1. Co(CH$_2$CHCH$_2$)(CO)$_3$_ad → Co(CH$_2$CHCH$_2$)(CO)$_2$_ad + CO_ad on Co-precovered CoSi$_2$(111) (Si-term., 6.1 Co_ad/nm²), surface cell area 1.49 nm²: rev-vdW-DF2 (remark: this method missed its lab check on clean surfaces' barriers; the barrier may be far too high, as the path may not begin at the reactant's lowest pose) energy of the transition state relative to the gas-phase reactant -2.26 eV
2. 4H-carborundum, scandium–fluorine defect pair ($\mathrm{Sc_{Si}}$–$\mathrm{F_{i}}$), 4H polytype, charge -1, spin 1/2, on the quasi-cubic site of Si, about C1 symmetry, nucleus: F with 3 Si at 1.88 to 2.14 Å and 1 Sc at 2.11 Å, part of the defect, 2.21 Å from the atom with the most spin: PBEsol on HSE06 geometries (remark: this charge is never the stable one) net spin on the atom (in its Voronoi cell) 0.022 electrons
3. m-hafnium dioxide, scandium–tungsten defect pair ($\mathrm{Sc_{Hf}}$–$\mathrm{W_{Hf}}$), charge 0, spin 1/2, about C1 symmetry, nucleus: Hf with 7 O at 2.04 to 2.23 Å, 3.42 Å from the atom with the most spin: HSE06 (remark: hardly checked against measurements for such a metal; the isotropic part lacks core polarization) principal ¹⁷⁷Hf hyperfine value (smallest in size) 23.5 MHz, principal ¹⁷⁷Hf hyperfine value (middle in size) 24.2 MHz, principal ¹⁷⁷Hf hyperfine value (largest in size) 26.7 MHz
4. dimerized silicon (100)-(2×1) whose dimers each carry one hydrogen atom and one OH group, the latter always on the same side of the row, reaction O-H* + Si2Cl6 → O-Si(SiCl3)Cl2* + HCl (first ligand exchange; SiCl3 = trichlorosilyl), 1.18 nm² supercell: HSE06-D3(BJ)//r2SCAN+rVV10 (remark: not checked against measurements) adsorption energy before reaction (negative if bound) -0.74 eV, reaction energy (from the separated reactants to the separated products) -0.79 eV, reaction energy (from the separated reactants to the adsorbed products, before desorption) -0.92 eV, desorption energy of the gaseous product 0.13 eV
5. Rh(111) clean surface, reaction WF6 → WF5* + F* (dissociative adsorption), 0.99 nm² surface cell: r2SCAN+rVV10 (remark: not checked against measurements; r2SCAN+rVV10's magnetism here may be an artefact) adsorption energy before reaction (negative if bound) -0.70 eV, reaction energy (from the separated reactants to the product) -0.41 eV, reaction energy (from the separated reactants to the product, at the best site found) -0.65 eV
6. glassy ZrO$_2$, reaction Zr-O + HBr → Zr-Br + H-O of one molecule with one Zr-O bond, in the reaction product formed at one typical 2.18 Å bond, where the attacked Zr had 7 O ligands and the departing O bound 3 Zr at 102° and 103° to that bond: r2SCAN+rVV10 (remark: a learned potential made the glass; other bonds change too; the attacked bond doesn't fully break) distance from the attacked Zr to the leaving O 2.34 Å, distance from the attacked Zr to the molecule's Br 2.97 Å, distance from the molecule's Br to the transferred H 4.24 Å, distance from the leaving O to the transferred H 0.97 Å
7. bare hexagonal La2O3(0001), O atom (in CHO2; bonded to C, and to La of the surface; accepting an H bond from O) of reacted HCOOH (split into CHO2 (on La) and H (on O)), coverage 0.83 per nm²: PBEsol ΔSCF on r2SCAN+rVV10 geometries (remark: not checked against measurements; other products may be lower; a little less sure, as it converged slowly) core-level O 1s binding-energy shift (relative to O bonded to C in gaseous HCOOH) -2.51 eV
8. a-InZnO (In:Zn = 1:5), O atom (bonded to 2 In and 2 Zn; 2.96 Å from the defect) at an O vacancy with one H 2.2 Å away (charge -1; as H on metal; the missing O was bonded to 4 Zn; the metals nearest to the vacant site are Zn at 1.6 Å, Zn at 1.6 Å, Zn at 1.9 Å, Zn at 2.3 Å and Zn at 3.4 Å): LAK on r2SCAN geometries (remark: such values missed their lab check; a learned potential made the glass; it may ionize in a larger cell; metals trap two of the electrons, and in HSE06 such forms are almost never as stable as charge +1) quadrupole coupling C_Q of ¹⁷O 2.77 MHz
9. Ta(CH$_3$)$_3$(NH$_2$)Cl$_2$* dissociation into Ta(CH$_3$)$_3$Cl$_2$* + NH$_2$* on the nitrogen-terminated (10$\bar{1}$1) surface of ε-TaN: harmonic transition-state theory on RPBE//rev-vdW-DF2 (remark: the barrier may be too low, as DFT didn't follow the whole path) log10 of the backward rate constant in s⁻¹ (300 °C, per site at unit coverages) -3.0
10. isolated TiO$_2$(101) slab of 6 cation layers cleaved from bulk anatase (I41/amd), 2×1 cell, bare, doped with 1 N for O and 1 F for O per 39 Å² cell, dopants in the middle layers: PBEsol on r2SCAN+rVV10 geometries (remark: not checked against measurements) solution energy (taking up HF and NH3 and giving off H2O) 1.438 eV per N, magnitude of the change on doping in the vacuum-level step 0.00 eV
11. titanium monosilicide (Pnma), indium at the titanium position ($\mathrm{In_{Ti}}$): RPBE on r2SCAN geometries (remark: not checked against measurements) solution energy (against bulk In and bulk Ti) 4.11 eV
12. transition state of the gas-phase ligand exchange Al(CH3CH(CH3)O)(CH3)2 + SiCl(CH3)3 → Al(CH3CH(CH3)O)(CH3)Cl + Si(CH3)4, singlet PES: ωB97X-D3(BJ) Si-C distance (forming bond) 2.55 Å, Si-C Mayer bond order (forming bond) 0.34
13. cubic boron monoarsenide, iridium at the boron position ($\mathrm{Ir_{B}}$): r2SCAN with HSE06 band edges (remark: spin-orbit coupling matters here, and is left out; less sure for a partly filled d or f shell) transition level above valence band (+1/0) 0.81 eV, transition level below conduction band (+1/0) 1.02 eV, transition level above valence band (0/-1) 1.54 eV, transition level below conduction band (0/-1) 0.29 eV
14. MgF2(110), ligand transfer F* + Ga(CH3)3 → CH3* + GaF(CH3)2, which hands CH3 to a top Mg atom (originally bonded to 5 F), 1.58 nm² cell: RPBE//r2SCAN+rVV10 (remark: not checked against measurements) adsorption energy before reaction (negative if bound) 0.20 eV
15. aluminium antimonide (F$\bar{4}$3m), calcium at the aluminum position ($\mathrm{Ca_{Al}}$): DD-RSH-CAM (remark: not converged with the cell's size; spin-orbit coupling matters here, and is left out; a charge may not be stable; this method missed its lab check) transition level above valence band (+1/0) 0.03 eV, transition level below conduction band (+1/0) 1.76 eV
16. RuSi (Pm-3m), La migration by the vacancy mechanism, on Ru's site, paired with a vacancy of Ru: r2SCAN Bader charge of La (at the transition state) 0.94 e, magnetic moment of La (at the transition state) 0 μB, relaxation volume (at the transition state) 25.3 Å³, shortest La-Si distance (at the transition state) 2.56 Å, shortest La-Ru distance (at the transition state) 2.98 Å